DFT results

LDA+U gives RbScZnBr$_{4}$Cl$_{2}$ (#5) (remark: doubtful: it includes the strain energy of another functional's geometry) an enthalpy of mixing ΔH$_{mix}$ from the P312 end members RbScZnBr$_{6}$ and RbScZnCl$_{6}$ of 0.356 meV atom⁻¹.